Computed values

polar orthorhombic (Pca21) Hf0.5Zr0.5O2 with Ba on 3.12% of the cation sites and compensating vacancies on 1.56% of the O sites, (001) film at +3% biaxial strain, one quasi-random Zr16Hf15BaO63 cell, lowest unconstrained path found for polarization reversal in 32 formula units | r2SCAN+rVV10 | volume per cation site (at the transition state): 35.23 Å³ | theoretical band gap (at the transition state): 4.13 eV
Tb-doped polar orthorhombic HfO2 (Pca2₁) with Tb on 6.25% of cation sites and charge-compensating vacancies on 1.56% of O sites, unstressed, disorder represented by a single Hf30Tb2O63 quasirandom cell | r2SCAN+rVV10 | volume per cation site: 33.53 Å³ | mean polar displacement of the anions from their fluorite sites: 0.274 Å
rock-salt ZnO co-doped with 16.7 at.% Li and 16.7 at.% In (cation basis), unstressed, disorder represented by a single Zn32Li8In8O48 quasirandom cell | r2SCAN+rVV10 | volume per cation site: 19.92 Å³
(Y, Cl)-codoped Pbcn ZrO2 with 6.25% of the cations replaced by Y and 3.12% of the anions by Cl, unstressed, disorder represented by a single Zr30Y2O62Cl2 quasirandom cell | r2SCAN+rVV10 | volume per cation site: 37.65 Å³
polar Pca2₁ orthorhombic Hf0.5Zr0.5O2, Hf16Zr16O64 SQS supercell, one configuration, matched to the polar phase's (011) plane at +2% biaxial strain, own lowest-energy orientation | r2SCAN+rVV10 | volume per cation site: 34.32 Å³ | mean in-plane stress (positive if tensile): 7.0 GPa
tetragonal polymorph of ZrO2 (P42/nmc) with 6.25% of its cation sites taken by Mg and 6.25% by Mo, unstressed, disorder represented by a single Zr28Mg2Mo2O64 quasirandom cell | r2SCAN+rVV10 | volume per cation site: 33.64 Å³
wurtzite-type AlN with zinc substituted on 16.7% and titanium on 16.7% of the cation sites, (0001)-oriented film at 0% biaxial strain, single Al32Zn8Ti8N48 special quasirandom structure, lowest unconstrained polarization-switching path found for 48 formula units | r2SCAN+rVV10 | volume per cation site (at the transition state): 22.04 Å³ | c/a ratio (at the transition state): 1.607 | theoretical band gap (at the transition state): 1.41 eV
polar orthorhombic (Pca21) ZrO2, (011) film at -3% biaxial strain, lowest unconstrained path found for polarization reversal in 32 formula units | r2SCAN+rVV10 | volume per cation site (at the transition state): 33.20 Å³ | theoretical band gap (at the transition state): 4.24 eV
wurtzite-type AlN with zinc substituted on 16.7% and silicon on 16.7% of the cation sites, (0001) film with ε_xx = ε_yy = +1% in the film plane, one Al32Zn8Si8N48 SQS supercell, all dipoles reversed together via the layered hexagonal structure | r2SCAN+rVV10 | volume per cation site (at the transition state): 19.06 Å³ | c/a ratio (at the transition state): 1.437 | theoretical band gap (at the transition state): 2.96 eV
Ba-doped polar orthorhombic Hf0.5Zr0.5O2 (Pca2₁) with Ba on 6.25% of cation sites and charge-compensating vacancies on 3.12% of O sites, (111)-oriented film at 0% biaxial strain, single Hf15Zr15Ba2O62 special quasirandom structure, lowest unconstrained polarization-switching path found for 32 formula units | r2SCAN+rVV10 | volume per cation site (at the transition state): 34.00 Å³ | theoretical band gap (at the transition state): 4.33 eV
ZB GaN containing 16.7% beryllium and 16.7% germanium (cation basis), unstressed, disorder represented by a single Ga32Be8Ge8N48 quasirandom cell | r2SCAN+rVV10 | volume per cation site: 21.25 Å³
tetragonal polymorph of HfO2 (P42/nmc) with 9.38% of its cation sites taken by Sc and 9.38% by V, unstressed, disorder represented by a single Hf26Sc3V3O64 quasirandom cell | r2SCAN+rVV10 (remark: the tetragonal cell is distorted, and is tetragonal only on average) | volume per cation site: 32.94 Å³
polar Pca2₁ Hf0.5Zr0.5O2 with cation-site Sc and anion-site F fractions of 3.12% and 1.56% respectively, unstressed, disorder represented by a single Zr16Hf15ScO63F quasirandom cell | r2SCAN+rVV10 | volume per cation site: 33.50 Å³ | mean polar displacement of the anions from their fluorite sites: 0.286 Å
La-doped polar orthorhombic HfO2 (Pca2₁) with La on 6.25% of cation sites and charge-compensating vacancies on 1.56% of O sites, -1% biaxially strained (111) film, disorder represented by a single Hf30La2O63 SQS, concerted polarization flip along the tetragonal pathway | r2SCAN+rVV10 (remark: the tetragonal structure is distorted) | volume per cation site (at the transition state): 33.95 Å³ | theoretical band gap (at the transition state): 4.21 eV
Be-doped wurtzite Zn0.67Mg0.33O with Be on 4.17% of cation sites, stress-free, single Zn30Mg16Be2O48 special quasirandom structure, lowest-barrier path found without constraints for polarization reversal in 48 formula units | r2SCAN+rVV10 | volume per cation site (at the transition state): 23.34 Å³ | c/a ratio (at the transition state): 1.587 | theoretical band gap (at the transition state): 2.11 eV
antipolar Pbca phase of Hf0.5Zr0.5O2 with Mg substituted on 3.12% of the cation sites and 1.56% of the O sites vacant for charge compensation, Zr16Hf15MgO63 SQS supercell, one configuration, matched to the polar phase's (001) plane at +3% biaxial strain, own lowest-energy orientation | r2SCAN+rVV10 | volume per cation site: 34.29 Å³ | mean in-plane stress (positive if tensile): 10.3 GPa